{"formula": "Rb2TeSe2", "sg": "Cmc21", "case": "at 300 K", "xc": "r2SCAN+rVV10", "lattice thermal conductivity [W/(m K)]": 0.65, "isotopically pure lattice thermal conductivity [W/(m K)]": 0.65, "lattice thermal conductivity in 100 nm grains [W/(m K)]": 0.56, "lattice thermal diffusivity [mm²/s]": 0.55, "isochoric heat capacity [MJ/(m³ K)]": 1.18, "heat capacity weighted anharmonic linewidth percent of frequency": 3.6}
{"formula": "Na2PtO3", "sg": "Fddd, orthorhombic", "case": "temperature: 600 K", "xc": "r2SCAN", "lattice thermal conductivity [W/(m K)]": 5.1, "isotopically pure lattice thermal conductivity [W/(m K)]": 5.1, "lattice thermal conductivity in 100 nm grains [W/(m K)]": 3.6, "lattice thermal diffusivity [mm²/s]": 1.5, "isochoric heat capacity [MJ/(m³ K)]": 3.49, "heat capacity weighted anharmonic linewidth percent of frequency": 2.7}
{"formula": "Sr3Al2N4", "sg": "Pnna, orthorhombic", "case": "temperature: 600 K", "xc": "r2SCAN", "lattice thermal conductivity (a) [W/(m K)]": 1.6, "lattice thermal conductivity (b) [W/(m K)]": 3.7, "lattice thermal conductivity (c) [W/(m K)]": 1.5}
{"formula": "Sr3Ni2O5", "sg": "Immm, orthorhombic", "case": "temperature: 300 K", "xc": "r2SCAN+U", "lattice thermal conductivity (a) [W/(m K)]": 5.6, "lattice thermal conductivity (b) [W/(m K)]": 9.6, "lattice thermal conductivity (c) [W/(m K)]": 6.0}
{"formula": "hollandite-type MnO2", "case": "temperature: 300 K", "experimental value": "thermal conductivity 0.65 W/(m K) (α, 300 K, n-type, hydrothermally synthesized sample)", "xc": "r2SCAN+U", "lattice thermal conductivity [W/(m K)]": 62, "isotopically pure lattice thermal conductivity [W/(m K)]": 62, "lattice thermal conductivity in 100 nm grains [W/(m K)]": 26, "lattice thermal diffusivity [mm²/s]": 25, "isochoric heat capacity [MJ/(m³ K)]": 2.51, "heat capacity weighted anharmonic linewidth percent of frequency": 0.43}
{"formula": "RhPS4", "sg": "P-1, triclinic", "case": "temperature: 300 K", "xc": "r2SCAN+rVV10", "lattice thermal conductivity [W/(m K)]": 8.5, "isotopically pure lattice thermal conductivity [W/(m K)]": 8.5, "lattice thermal conductivity in 100 nm grains [W/(m K)]": 5.3, "lattice thermal diffusivity [mm²/s]": 5.2, "isochoric heat capacity [MJ/(m³ K)]": 1.63, "heat capacity weighted anharmonic linewidth percent of frequency": 0.97}
{"formula": "TlCuZrS3", "sg": "Cmcm, orthorhombic", "case": "temperature: 300 K", "xc": "r2SCAN", "lattice thermal conductivity [W/(m K)]": 1.7, "isotopically pure lattice thermal conductivity [W/(m K)]": 1.7, "lattice thermal conductivity in 100 nm grains [W/(m K)]": 1.5, "lattice thermal diffusivity [mm²/s]": 0.94, "isochoric heat capacity [MJ/(m³ K)]": 1.77, "heat capacity weighted anharmonic linewidth percent of frequency": 5.2}
{"formula": "Y6TeO12", "sg": "R-3", "case": "at 300 K", "xc": "r2SCAN", "lattice thermal conductivity (a) [W/(m K)]": 5.8, "lattice thermal conductivity (b) [W/(m K)]": 5.8, "lattice thermal conductivity (c) [W/(m K)]": 7.6}
{"formula": "Ba2ZnS3", "sg": "Pnma, orthorhombic", "case": "temperature: 300 K", "xc": "r2SCAN+rVV10", "lattice thermal conductivity (a) [W/(m K)]": 1.7, "lattice thermal conductivity (b) [W/(m K)]": 2.6, "lattice thermal conductivity (c) [W/(m K)]": 1.7}
{"formula": "Ca6TeSe5", "sg": "C2/m, monoclinic", "case": "temperature: 600 K", "xc": "r2SCAN+rVV10", "lattice thermal conductivity (a) [W/(m K)]": 3.9, "lattice thermal conductivity (b) [W/(m K)]": 3.7, "lattice thermal conductivity (c) [W/(m K)]": 4.0}
{"formula": "Tl2PtCl6", "sg": "Fm-3m", "case": "at 300 K", "xc": "r2SCAN+rVV10", "lattice thermal conductivity [W/(m K)]": 0.48, "isotopically pure lattice thermal conductivity [W/(m K)]": 0.49, "lattice thermal conductivity in 100 nm grains [W/(m K)]": 0.41, "lattice thermal diffusivity [mm²/s]": 0.31, "isochoric heat capacity [MJ/(m³ K)]": 1.54, "heat capacity weighted anharmonic linewidth percent of frequency": 5.7}
{"formula": "MgNi2F6", "sg": "P-31m, trigonal", "case": "temperature: 300 K", "xc": "r2SCAN+U", "lattice thermal conductivity (a) [W/(m K)]": 12, "lattice thermal conductivity (b) [W/(m K)]": 12, "lattice thermal conductivity (c) [W/(m K)]": 9.6}